Computed values

Task: estimate the transition-state theory on r²SCAN+rVV10 result for the etch step (*O)2SiF2 + Cl(g) → (*O)SiClF2 + *O• (Cl• breaking the Si-O back bond, from the Si side) on α-quartz SiO2(0001) at an F density of 9.7 per nm² (1.44 nm² supercell) (remark: this method missed its lab check on barriers; semilocal DFT tends to lower or remove radicals' barriers).
Answer: log10 k (k in s⁻¹) at 25 °C, starting from the adsorbed state -10.8 and log10 k (k in s⁻¹) at 250 °C, starting from the adsorbed state -0.8